Simulation summary

orthorhombic TiSi₂ in Fddd, substitutional Pt on the Ti site at a stacking fault on the (001) plane, fault vector 1/4[110], cell axes ordered b < a < c by PBEsol on r2SCAN geometries (remark: not checked against measurements) -> segregation energy at the site closest to the fault plane (negative = bound) -0.277 eV
cubic Cu in Fm3̄m, sodium impurity atoms dissolved by optB86b-vdW on r2SCAN geometries (remark: the same calculation in r2SCAN missed its lab check on differences between solutes) -> activation energy for vacancy-mediated diffusion at equilibrium, referenced to the most stable site 1.55 eV